DFT results

At the r²SCAN level, tetragonal MgSnP₂ (space group I4̄2d) shows a calculated band gap of 1.77 eV. At the M06-SX level, monoclinic Al₅P₂As₃ (space group C2) shows a calculated band gap of 2.15 eV. According to DD-RSH-CAM, rhombohedral KTlO (space group R3̄m) has a calculated band gap of 2.24 eV. At the HISS+SOC level, cubic Ba₂LuPO₆ (space group Fm3̄m) (+1.6% biaxial strain in (001), no Poisson relaxation) shows a calculated band gap of 7.01 eV.